{"compound": "SnPb₃", "space_group": "P3m1", "method": "DFT-LDA", "calculated bandgap energy [eV]": 0.00}
{"compound": "CoIr₂", "space_group": "C2/c", "system": "(001)-oriented surface, film thickness 8.6 Å", "method": "DFT (r2SCAN)", "calculated bandgap energy [eV]": 0.00}